Calculated properties

cotunnite (plumbous chloride) (Pnma), (010) surface plane, 6.7 Å film
functional: DFT-LDA
E$_{vac}$ − E$_{CBM}$: 4.87 eV

Pt$_2$TeS$_3$, nanosheet
functional: rSCAN
E$_{vac}$ − E$_{CBM}$: 4.54 eV

ZrO2 (P42/nmc), (100) surface, 5.4 Å film
functional: GGA-PBE
E$_{vac}$ − E$_{CBM}$: 2.09 eV
measured: ZrO2 (phase not stated): electron affinity = 2.4 eV

Ta2O5 (Cmmm), (010) surface, 19.3 Å film
functional: DFT-LDA
E$_{vac}$ − E$_{CBM}$: 5.05 eV
measured: Ta2O5 (phase not stated): electron affinity = 3.3 eV

SnBiSbTe$_4$, nanosheet
functional: GGA-PBE
E$_{vac}$ − E$_{CBM}$: 4.34 eV

(11-20)-oriented Si$_2$CGe surface (R3m), 3.4 Å film
functional: PBE+D3(BJ)
E$_{vac}$ − E$_{CBM}$: 4.23 eV

Bi$_2$Sb$_2$SeTe$_5$, nanosheet
functional: SCAN
E$_{vac}$ − E$_{CBM}$: 4.58 eV

(100)-oriented SnGeO$_4$ surface (P-42$_1$m), 7.0 Å film
functional: PBE+D3(BJ)
E$_{vac}$ − E$_{CBM}$: 6.32 eV

SiGe$_3$C$_4$, nanosheet
functional: GGA-PBE
E$_{vac}$ − E$_{CBM}$: 2.70 eV

(001)-oriented tetragonal magnesium difluoride surface, 4.5 Å film
functional: r²SCAN
E$_{vac}$ − E$_{CBM}$: 1.37 eV

(100)-oriented SiGe surface (Pmma), 9.9 Å film, hydrogen-capped
functional: optB86b-vdW
E$_{vac}$ − E$_{CBM}$: 3.58 eV

(11-20)-oriented Ga$_2$AlAsSb$_2$ surface (P3m1), 8.6 Å film
functional: GGA-PBE
E$_{vac}$ − E$_{CBM}$: 3.93 eV